DFT results

Mg2In2Br5Cl in I4/mmm | r2SCAN meta-GGA | formation energy per atom: -1.42 eV/atom
AlB2P2As in I-4m2 | r²SCAN-L | hole effective mass (harmonic mean over directions): 0.304 m₀
RuTeSe in Pmn21 | evGW@r²SCAN | calculated band gap Eg: 1.01 eV
VRh3 in Pm-3m, -2.4% uniaxial strain along [001] | PET-MAD-S 1.6 (machine-learned potential) (remark: without LO-TO splitting) | highest phonon wavenumber at q = 0 (without LO–TO splitting): 246 1/cm
ZnGeSb in P-3m1 | r2SCAN meta-GGA | density ρ: 5.360 g/cc | average nearest-neighbor distance: 2.579 angstrom | a-axis length: 4.396 angstrom | cell parameter along the c axis: 9.617 angstrom | ⟨dNN⟩ (Zn site, 4-fold coordination): 2.682 angstrom
InB3As2Sb2 in C2 | r2SCAN meta-GGA | formation energy per atom: 0.26 eV/atom
Be3Mg5S6Se2 in P3m1 | r2SCAN meta-GGA | V/N: 20.2 Å^3/atom
HfV3P2 in I4mm | MS-B86bl | formation energy per atom: -0.87 eV/atom